Computed values

According to r2SCAN meta-GGA, MgCd2SSe2 (P3m1) has a m<sub>e</sub>* of 0.22 mₑ. At the vdW-DF2 level, HgBe<sub>3</sub>STe<sub>3</sub> (Amm2) shows a m<sub>e</sub>* of 0.09 mₑ. At the r2SCAN meta-GGA level, Cd<sub>5</sub>ZnSe<sub>2</sub>Te<sub>4</sub> (P3m1) shows a m<sub>e</sub>* of 0.09 mₑ. According to PBEsol+D3(BJ), MgAgI3 (R-3) has a m<sub>e</sub>* of 0.24 mₑ. According to vdW-DF3-opt1, AuAlSiSe<sub>4</sub> (I-4) has a m<sub>e</sub>* of 0.16 mₑ. According to r2SCAN+D3(BJ), SrAl<sub>2</sub>O<sub>4</sub> (Pnma) has a m<sub>e</sub>* of 0.66 mₑ. At the DFT (PBEsol) level, wolframite-type MgMoO4 (P2/c) shows a m<sub>e</sub>* of 1.78 mₑ. At the SG4 level, BaAuH<sub>3</sub> (R3m) shows a m<sub>e</sub>* of 0.27 mₑ.